Simulation summary

reaction Mo(N(CH3)2)3* → Mo(N(CH3)2)2* + N(CH3)2* on Mo(111) by optB88-vdW//rev-vdW-DF2 (remark: this method puts whole depositions too far uphill) -> surface reaction energy ΔE, each adsorbate in its own cell -0.45 eV
the reaction Ru(CH3)Cl3* → RuCl3* + CH3* on Ru(0001) by optB88-vdW//rev-vdW-DF2 (remark: this method puts whole depositions too far uphill) -> surface reaction energy ΔE, each adsorbate in its own cell 0.10 eV
amorphous HfO₂ with 6.7 OH per 100 Å² of surface, reaction O-H* + Hf(NMe2)4 → O-Hf(NMe2)3* + HNMe2 (Hf(NMe2)4 = tetrakis(dimethylamido)hafnium) at a full inhibitor layer of trimethoxy(propyl)silane (bound by Si(nPr)(OMe)3 + H* → SiC5H13O2* + CH4O; 2.5 per nm²), less one molecule per cell,, 1.19 nm² cell by optB88-vdW//r²SCAN+rVV10 (remark: not checked against measurements; one patch of a glass that a learned potential made) -> energy of the adsorbed products relative to the separated reactants -1.13 eV, E(separated products) − E(separated reactants) -0.44 eV
WCl₄* dissociation to WCl₃* + Cl* at the (110) surface of tungsten by r²SCAN+rVV10//rev-vdW-DF2 (remark: this method puts whole depositions too far uphill) -> surface reaction energy ΔE, each adsorbate in its own cell -0.58 eV
the reaction CF2C(O)O* → CFC(O)O* + F* on Rh(211) by RPBE//rev-vdW-DF2 (remark: not checked against measurements) -> surface reaction energy ΔE, each adsorbate in its own cell -0.54 eV
otherwise H-terminated Si(111), reaction SnH4(g) → SnH3* + H* (dissociative adsorption) at two neighbouring top atoms (bare Si and bare Si), 1.15 nm² cell by r²SCAN+rVV10 (remark: not checked against measurements) -> reaction energy relative to the separated reactants -2.81 eV
amorphous SiO₂ with 4.1 OH per 100 Å² of surface, reaction [C4H9O3P]H* + Hf(MeCp)2Me(OMe) → [C4H9O3P]Hf(MeCp)2(OMe)* + CH4 (Hf(MeCp)2Me(OMe) = methoxo(methyl)bis(methylcyclopentadienyl)hafnium) at a full inhibitor layer of butylphosphonic acid (bound by BuPO3H2 + OH* → PC4H10O3* + H2O; 3.4 per nm²), less one molecule per cell,, 1.45 nm² cell by optB88-vdW//r²SCAN+rVV10 (remark: not checked against measurements; one patch of a glass that a learned potential made; the slab has a lower form) -> energy of the adsorbed products relative to the separated reactants -2.69 eV, E(separated products) − E(separated reactants) -2.40 eV
CHCHC(a) → CHC(a) + CH(a) at the Si-terminated MoSi₂(112) surface, tetragonal polymorph by rev-vdW-DF2 (remark: not checked against measurements; the surface itself rearranges) -> surface reaction energy ΔE, each adsorbate in its own cell 0.05 eV
reaction CH2NH2* → CH2* + NH2* on Si/Ti-terminated C54-TiSi2(131) (axes a < b < c) by r²SCAN+rVV10//rev-vdW-DF2 (remark: not checked against measurements) -> surface reaction energy ΔE, each adsorbate in its own cell -0.84 eV
CH₃CH_ads → CH₃C_ads + H_ads on silicon-terminated Mo₅Si₃(110) by r²SCAN+rVV10//rev-vdW-DF2 (remark: not checked against measurements) -> surface reaction energy ΔE, each adsorbate in its own cell -0.34 eV
amorphous TiO₂ with 4.1 OH per 100 Å² of surface, reaction Hacac → acac* + H* (by O-H scission; Hacac = acetylacetone (enol)), 1.46 nm² cell by rev-vdW-DF2//r²SCAN+rVV10 (remark: not checked against measurements; one patch of a glass that a learned potential made) -> energy of the adsorbed products relative to the separated reactants -1.09 eV
Ta(NH₂)Br₃* → Ta(NH₂)Br₂* + Br* on the N-terminated ε-TaN(10-11) surface by rev-vdW-DF2 (remark: this method puts whole depositions too far uphill) -> surface reaction energy ΔE, each adsorbate in its own cell -0.61 eV
bare m-ZrO₂(-111) surface, etch step *ZrCl + *O + HCl(g) → *ZrCl-Cl + *O-H (HCl splitting its H-Cl bond; once the site has reacted with 1 HCl), 1.33 nm² cell by RPBE//r²SCAN+rVV10 (remark: not checked against measurements) -> reaction energy from the separated reactants to the product 0.11 eV
splitting of molecularly adsorbed H₂ into 2 H adatoms on Al/Co-terminated CoAl(110) by optB88-vdW//rev-vdW-DF2 (remark: not checked against measurements) -> surface reaction energy ΔE, each adsorbate in its own cell -1.30 eV
the reaction CH2CNH* → CH2CN* + H* on Cu(111) by RPBE//rev-vdW-DF2 (remark: not checked against measurements) -> surface reaction energy ΔE, each adsorbate in its own cell -0.22 eV
Ni(CH₂CHCH₂)₂* decomposition to Ni(CH₂CHCH₂)* + CH₂CHCH₂* on an Ni-terminated δ-Ni₂Si(100) slab with axes labelled so that b < a < c by optB88-vdW//rev-vdW-DF2 (remark: this method puts whole depositions too far uphill) -> surface reaction energy ΔE, each adsorbate in its own cell -0.54 eV
reaction of adsorbed MoO₂(NH₂)Br₂ with adsorbed H to produce adsorbed MoO₂(NH₂)Br and HBr on the Mo/N-terminated (001) surface of β-Mo₂N by optB88-vdW//rev-vdW-DF2 (remark: this method puts whole depositions too far uphill) -> surface reaction energy ΔE, each adsorbate in its own cell 0.84 eV
the reaction Ta(CH3O)5* → Ta(CH3O)4* + CH3O* on Si-terminated TaSi2(10-12) by RPBE//rev-vdW-DF2 (remark: this method puts whole depositions too far uphill) -> surface reaction energy ΔE, each adsorbate in its own cell -1.53 eV
SiIN(CH₃)₂_ads → SiN(CH₃)₂_ads + I_ads on silicon-terminated Mo₃Si(110) by r²SCAN+rVV10//rev-vdW-DF2 (remark: not checked against measurements) -> surface reaction energy ΔE, each adsorbate in its own cell 0.03 eV
reaction SiCH3* + H* → CH4* + Si* on Si-terminated TiSi(210) (axes b < c < a) by r²SCAN+rVV10//rev-vdW-DF2 (remark: not checked against measurements) -> surface reaction energy ΔE, each adsorbate in its own cell -0.17 eV
SiClCH₃(a) → CH₃(a) + SiCl(a) on the iridium (111) surface by rev-vdW-DF2 (remark: not checked against measurements) -> surface reaction energy ΔE, each adsorbate in its own cell 0.00 eV
reaction Al(Me-amd)* → Al* + Me-amd* on Al-terminated θ-CuAl2(001) precovered with 8.2 N per nm², 1.46 nm² cell, Me-amd: N,N'-dimethylacetamidinate by RPBE//rev-vdW-DF2 (remark: this method puts whole depositions too far uphill; the surface itself rearranges; the layer rearranges into a higher form than its reference, and a lower one may exist; an adsorbed atom has sunk below the surface; the search may have missed a lower arrangement of the layer; may include a further rebuilding of the surface) -> surface reaction energy ΔE, each adsorbate in its own cell 0.59 eV
reaction Hf(N(CH3)2)2(NH)* → Hf(N(CH3)2)2N* + H* on Hf/N-terminated HfN(100) by optB88-vdW//rev-vdW-DF2 (remark: this method puts whole depositions too far uphill; the program warned about an electronic state) -> surface reaction energy ΔE, each adsorbate in its own cell -0.20 eV
reaction Ti(NH2)CpCl2* → TiCp(NH)Cl2* + H* on N/Ti-terminated TiN(100) by optB88-vdW//rev-vdW-DF2 (remark: this method puts whole depositions too far uphill) -> surface reaction energy ΔE, each adsorbate in its own cell 0.87 eV